Computed values

| Crystal | Space group | System | Theory | Remark | Theoretical largest energy gap near the Fermi level [eV] | Theoretical energy separation between the highest filled and lowest empty states [eV] |
|---|---|---|---|---|---|---|
| Al<sub>6</sub>PAs<sub>2</sub>Sb<sub>3</sub> | Pm | neutral antisite arsenic on the aluminum sublattice (site 4 of 6), supercell of 48 atoms | HSE06@PBE | doubtful: the step to a band edge, which was taken from another method's bands, may not hold here | 0.870 | 0.870 |
| Bi<sub>3</sub>SbTe<sub>6</sub> | Cm | neutral missing tellurium atom (site 2 of 6), supercell of 30 atoms | PBE+D3(BJ) | - | 0.360 | 0.360 |
| SnSi<sub>4</sub>C<sub>5</sub> | P3m1 | - | MS2 | - | 1.079 | 1.079 |
| BiBr<sub>3</sub> | P-31m | - | revPBE+D3(BJ) | - | 2.609 | 2.609 |
| AlGa<sub>2</sub>In<sub>2</sub>Sb<sub>5</sub> | C2 | gallium-site cadmium (site 2 of 2), 1 out of 6 | r2SCAN meta-GGA | - | 0.361 | 0.000 |
| Si<sub>4</sub>Ge<sub>3</sub>Sn | P3m1 | - | HSEsol | - | 0.475 | 0.475 |
| InAl2As3 | P3m1 | under -1% of biaxial strain in the (0001) plane ({111} on the underlying cubic axes) | AM05 | - | 1.016 | 1.016 |
| TiSiC<sub>2</sub> | P3m1 | neutral missing carbon atom (site 2 of 6), supercell of 36 atoms | GGA-PBEsol | doubtful: the moment doesn't fit the electron count, so bands are partly filled on this k-mesh | 0.581 | 0.000 |